formula & symmetry & case & method & remark & result \\
\hline
Hf$_{2}$ZrS$_{3}$Se$_{3}$ & #157 & sheet, 2-layer-thick film & rev-vdW-DF2 & - & average electron effective mass 0.42 mₑ \\
CaMgW2O8 & I-4 & - & HSE06 hybrid DFT & doubtful & hole effective mass m$_{h}$* harmonically averaged over directions 1.936 mₑ \\
La$_{2}$Pd$_{4}$InSi$_{3}$ & #115 & Pd-site Pt (PtPd) (site 3 of 3), sublattice concentration 1/16 & WC & - & DOS within ~0.4 eV of E$_{F}$ 0.571 states/eV per atom \\
(110) InGaAsSb surface & #17 & 13.0 Å slab & DFT (PBEsol) & - & conduction band minimum below the vacuum level 4.1 eV \\
RbBrF2 & R-3m & (11-20) surface, 9.1 Å film & HSE12s & - & IP 7.3 eV \\
(100) Ni$_{2}$HfGe$_{2}$ surface & #129 & 5.6 Å slab & HSE06 hybrid DFT & doubtful: it includes the strain energy of another functional's geometry & surface energy σ 1.7 J/m2 \\
Pb3S2Se & P21/m & - & MGGAC & doubtful & hole effective mass m$_{h}$* harmonically averaged over directions 0.157 mₑ \\
RuSn$_{2}$ & #140 & Ru-site Pd (PdRu), sublattice concentration 1/8 & mBEEF & doubtful: it includes the strain energy of another functional's geometry & energy of substitution -1.0 eV \\
(100) RbNa$_{2}$SbO$_{4}$ surface & #121 & 11.9 Å slab & HSE06 hybrid DFT & - & mean nearest-neighbor separation 2.096 angstrom; film thickness (nucleus to nucleus) 10.84 angstrom; separation of the closest pair of atoms 1.858 angstrom \\
MgIr$_{8}$ & - & (110) film, approximately 12 Å thick, {100} in cubic notation, with platinum replacing the outermost iridium & HSE06 hybrid DFT & - & calculated E$_{gap}$ 0.0 eV \\
Ni$_{3}$RhAl$_{8}$ & #221 & - & HSE06 hybrid DFT & doubtful: it includes the strain energy of another functional's geometry & mixing energy relative to RhAl$_{2}$ and NiAl$_{2}$ in the Fm$\bar{3}$m structure 6.070 meV/atom \\
Fe$_{2}$Co$_{3}$Ni$_{3}$ & #115 & Fe-site Mn (MnFe) (next to 8 Co and 4 Ni), sublattice concentration 1/8 & DFT (PBEsol) & - & DOS within ~0.4 eV of E$_{F}$ 1.012 states/eV per atom; spin polarization near the Fermi level -26.94 %; net spin magnetic moment per cell 46.99 μB; maximum local spin moment 2.710 μB \\
Cs$_{2}$Rb$_{2}$Na$_{4}$Se$_{3}$S & #107 & - & HSE06 hybrid DFT & - & E$_{f}$ -1.2 eV atom⁻¹ \\
Al2PAs & R3 & C substituting for P (site 1 of 2), 1 in 8 & MACE-MPA-0 (machine-learned potential) & - & energy of substitution 1.9 eV \\
ordered In$_{0.375}$Ga$_{0.625}$As & #42 & - & r2SCANh & - & calculated widest band gap in the vicinity of the Fermi level 0.929 eV; calculated highest occupied to lowest unoccupied eigenvalue gap 0.929 eV \\
Ga$_{8}$Te$_{4}$Se$_{3}$S & #1 & - & HSE06+D3(BJ) & - & calculated widest band gap in the vicinity of the Fermi level 1.163 eV; calculated highest occupied to lowest unoccupied eigenvalue gap 1.163 eV \\
CaScB$_{4}$ & #191 & - & SCAN+rVV10 & doubtful: it includes the strain energy of another functional's geometry & E$_{f}$ -0.5 eV atom⁻¹ \\
(001) monoclinic NaSbS$_{2}$ surface & - & 8.5 Å slab & HSE06 hybrid DFT & - & mean nearest-neighbor separation 2.547 angstrom; film thickness (nucleus to nucleus) 5.841 angstrom; separation of the closest pair of atoms 2.361 angstrom \\
(010) InGaPAs surface & #25 & 10.2 Å slab & HSE06 hybrid DFT & - & surface energy σ 0.6 J/m2 \\
HgFeC4N4S4 & I-4 & - & PBEsol+DMFT & - & maximum dynamically screened moment of a d shell in the paramagnetic state 3.717 μB; maximum short-time (τ = 0) d-shell moment 3.766 μB \\
Ge3Si8C & Cm & - & HSE06 hybrid DFT & - & DOS within ~0.4 eV of E$_{F}$ 0.031 states/eV per atom \\
Sc$_{4}$Os$_{7}$Ge$_{6}$ & #229 & neutral Os monovacancy (VOs) (6-fold site), vs. pure elements, 34 atoms/cell & r2SCAN meta-GGA & - & ΔE$_{f}$ 2.2 eV \\
Ga8P6AsSb & Amm2 & neutral Ga vacancy (next to 3 P and 1 Sb), 32-atom cell, from the pure elements & r2SCAN meta-GGA & - & ΔE$_{f}$ 3.2 eV \\
Pb$_{5}$HgTe$_{6}$ & #12 & - & DFT (PBEsol) & - & K$_{0}$ 45 GPa \\
Sr2NiO3Cl & P4/nmm & (100) surface, 5.7 Å film & DFT (PBEsol) & - & work function 4.2 eV \\
CsFe2SbP & Cmcm & - & WC & - & magnetic moment 0.3 μB/atom \\
(010) ordered Cd$_{0.2}$Hg$_{0.8}$S surface & #8 & 4.2 Å slab & DFT (PBEsol) & - & IP 5.6 eV \\
TiBi4 & C2/c & (001) surface, 6.8 Å film & r2SCAN+SOC & doubtful: the cells may differ in a second way, such as a distortion that only some of them made, so their differences needn't come from the stated change & DOS within ~0.2 eV of E$_{F}$ 0.402 states/eV per atom \\
YBiO$_{3}$ & #161 & - & HSE06 hybrid DFT & - & lattice parameter along the a axis 6.052 angstrom; length of lattice vector c 15.20 angstrom \\
LiNbO3-type ZnSnO3 & R3c & Ni substituting for Sn, 1 in 8 & PBEsol+DMFT & - & maximum dynamically screened moment of a d shell in the paramagnetic state 0.031 μB; maximum short-time (τ = 0) d-shell moment 1.203 μB \\
FeCo$_{2}$Ni$_{2}$ & #107 & Co-site Au (AuCo) (next to 8 Co and 4 Fe), sublattice concentration 1/18 & DFT (PBEsol) & - & DOS within ~0.4 eV of E$_{F}$ 1.099 states/eV per atom; spin polarization near the Fermi level -46.47 %; net spin magnetic moment per cell 61.54 μB; maximum local spin moment 2.580 μB \\
V$_{15}$W & #65 & - & PET-MAD-S 1.6 (machine-learned potential) & - & E$_{f}$ 0.0 eV atom⁻¹ \\